Computed values

Task: estimate the r2SCAN result for Sc2Cu2In (space group P4/mbm).
Answer: Fermi velocity 3.91 10⁵ m/s

Q: What does a learned potential, quasi-harmonic to first order, on a structure that the potential relaxed and DFT didn't give for NiMnO2 (space group R-3m, rhombohedral)?
A: The thermal expansion along c at 300 K by a learned potential is 10.8 10⁻⁶/K.